Calculated properties

Within r²SCAN with HSE06 band edges, a Ce atom occupying a Zn lattice site in orthorhombic ordered Mg₀.₅Zn₀.₅O (Pmc2₁) (an ordered alloy) (remark: a further charge may be stable; not checked against measurements) is found to have a highest stable charge of 2 e and a lowest stable charge of 0.00 e.
Within r²SCAN+rVV10 with HSE06 band edges, a Bi atom occupying a Se lattice site in wurtzite cadmium selenide (P6₃mc) (remark: a charge may not be stable; this method missed its lab check) is found to have a highest stable charge of 3 e.
A W atom occupying a B lattice site in monoclinic Al₇BN₈ (Cm) (an ordered alloy) was studied in r²SCAN with HSE06 band edges, where its highest stable charge equals 3 e and its lowest stable charge equals -1 e.
A Cr atom occupying a Si lattice site in orthorhombic Si₂CN₄ (silicon carbodiimide nitride) (Aea2) was studied in DD-RSH-CAM (remark: a charge may not be stable; the carriers may be the host's own; this method missed its lab check), where its highest stable charge equals 2 e and its lowest stable charge equals -4 e.
Within DD-RSH-CAM, Ru in an interstitial position in tetragonal ordered Ga₀.₅Al₀.₅Sb (P4̄m2) (an ordered alloy) (remark: a lower state may be missing; a charge may not be stable; this method missed its lab check) is found to have a highest stable charge of 1 e and a lowest stable charge of 0.00 e.